{"formula": "amorphous SiO2 with 4.1 OH per nm²", "case": "reaction O-H* + SiH3Cl → O-SiH2Cl* + H2, 1.45 nm² cell, gas at 10 Pa", "xc": "transition-state theory on r²SCAN+rVV10", "remark": "this method missed its lab check on sticking probabilities; one patch of a glass that a learned potential made; the slab has a lower form; with estimated vibrations", "log10 of the attempt frequency for reaction from the adsorbed state in s⁻¹ at 250 °C": 11.6, "log k (base 10, k in s⁻¹) for the surface reaction from the adsorbed state at 250 °C": 0.7}